Task: estimate the DFT-r2SCAN result for BaH3Sr in P3m1.
Answer: total magnetic moment per atom 0.11 μB per atom

Task: estimate the r2SCAN+rVV10 result for CuHgTaTe4 in I-4.
Answer: crystallographic density Dx 7.14 g/cm³, E_compound − E_competing phases 204 meV per atom, crystal binding energy relative to isolated atoms 3.40 eV per atom and DOS at the Fermi level 0.17 per eV per atom

Task: estimate the DFT-r2SCAN result for MoAlSi in P3212.
Answer: crystallographic density Dx 5.91 g/cm³, E_compound − E_competing phases 16 meV per atom, crystal binding energy relative to isolated atoms 5.03 eV per atom and DOS at the Fermi level 0.55 per eV per atom

Q: What does r2SCAN+rVV10 give for ClI2NbO in C2 (remark: without LO-TO splitting)?
A: The highest-frequency Γ mode without LO–TO splitting is 540 cm-1.

Task: estimate the r2SCAN+rVV10 result for SrSn2Se3 in P-3m1.
Answer: mh* along the heaviest direction 0.31 m0, VB1–VB2 splitting at the VBM 1.82 eV, minimum CB to CB+1 separation ΔE_min around the CBM 1.05 eV, minimum energy spacing between the highest and second-highest valence bands near the band edge 1.59 eV and heaviest directional mass among electrons and holes 0.42 m0

Q: What does r2SCAN+rVV10 give for AgLuTe2 in R-3m?
A: The formation enthalpy is -0.94 eV per atom.

Task: estimate the DFT-r2SCAN result for BaAgCuS2 in P3m1.
Answer: total magnetic moment per atom 0.00 μB per atom

Q: What does DFT-r2SCAN give for Ca8PSr in P-3m1?
A: The V/N is 42.4 Å3/atom.

Q: What does DFT-r2SCAN give for HgK4P2 in R-3m?
A: The high-frequency dielectric constant ε∞ (r2SCAN) is 4.45.

Q: What does r2SCAN+rVV10 give for BF4Li in P63?
A: The calculated smallest direct gap is 8.90 eV.

Task: estimate the DFT-r2SCAN result for HoZnBiO in P4/nmm (temperature: 300).
Answer: intrinsic Seebeck coefficient S at 300 K (consensus of both scattering models) 0 uV/K

Q: What does r2SCAN, harmonic give for K2CoH5 in P4/mmm?
A: The r2SCAN frequency of the lowest optical mode at Γ (negative values denote imaginary frequencies) is 109 cm-1, the largest vibrational wavenumber at the Brillouin-zone centre (r2SCAN, LO shift omitted) is 1789 cm-1, the r2SCAN frequency of the softest cell-doubling mode (imaginary shown as negative) is 26 cm-1, the largest-magnitude imaginary frequency in the r2SCAN phonon spectrum (shown as negative, 0 if none) is 0 cm-1, the highest frequency in the r²SCAN phonon dispersion is 1790 cm-1 and the ⟨ωph⟩ (r2SCAN) is 711 cm-1.

Q: What does DFT-r2SCAN give for LaPd2Sb2 in P4/nmm?
A: The V/N is 23.0 Å3/atom.

Task: estimate the DFT-r2SCAN result for ScNi4Be8 in I4/mmm.
Answer: crystallographic density Dx 4.65 g/cm³, crystal binding energy relative to isolated atoms 4.38 eV per atom and DOS at the Fermi level 0.50 per eV per atom

Q: What does DFT-PBEsol give for AlBeSi2Th2 in Imm2?
A: The ρph(300 K) along the most conductive axis is 16.19 μΩ·cm, the resistivity anisotropy ρ_max/ρ_min is 1.50, the phonon contribution to the electrical resistivity at 77 K (Ziman formula) is 2.45 μΩ·cm, the phonon-limited temperature coefficient of resistivity α (300 K) is 0.39 % per K, the Drude transport lifetime τtr at T = 300 K is 17.8 fs and the unscreened plasma energy ħω_p calculated with the PBEsol functional is 3.84 eV.

Q: What does a calculation of the electrons' pair interaction (RPA screening on LDA's bands) give for B1 SSc?
A: The dimensionless screened Coulomb repulsion μ is 0.27.

Q: What does r2SCAN+rVV10 give for Ag2BaGeS4 in I222?
A: The crystallographic density Dx is 4.93 g/cm³, the E_compound − E_competing phases is -33 meV per atom and the crystal binding energy relative to isolated atoms is 4.05 eV per atom.
When Ag2BaGeS4 (tetragonal, I-42m) is measured, the density is 4.898 g/cm³ (calculated from X-ray cell).

Task: estimate the DFT-r2SCAN result for Cu5Zr in F-43m.
Answer: formation enthalpy -0.14 eV per atom

Q: What does HSE06 with spin-orbit coupling give for AlIO in Pca21?
A: The Eg,dir − Eg (HSE06+SOC) is 0.00 eV and the Eg(HSE06) − Eg(HSE06+SOC) is 0.22 eV.

Q: What does DFT-r2SCAN give for Cd2K2SbSn in P4mm?
A: The V/N is 32.0 Å3/atom.

Task: estimate the PET-OMAD, anharmonic (SCPH) (on a structure that the potential relaxed and DFT didn't) result for CaI3Li in R-3c (temperature: 300).
Answer: lowest static mode wavenumber in the superlattice at 300 K from SCPH using a machine-learned force field -43 cm-1, lowest cell-doubling ω_static (SCPH, 300 K, MLIP) -30 cm-1 and degree of anharmonicity σ at 300 K from SCPH with a machine-learning potential 0.58

Q: What does DFT-r2SCAN give for LaSe2Tl in R-3m?
A: The total magnetic moment per atom is 0.00 μB per atom.

Task: estimate the DFT-r2SCAN result for AsGaOSr in P63mc.
Answer: formation enthalpy -1.80 eV per atom

Task: estimate the DFT-r2SCAN result for Co3LiP12Re in R-3.
Answer: total magnetic moment per atom 0.00 μB per atom